Simulation summary

crystal	space group	system	functional	atomic spin population (Voronoi partitioning) [electrons]
diamond cubic silicon	Fd-3m	complex of a substitutional selenium dopant and a monovacancy, charge +1, spin 1/2, about Cs symmetry, nucleus: Si with 4 Si at 2.36 Å, 3.81 Å from the atom with the most spin	DD-PBE0 on HSE06 geometries	0.036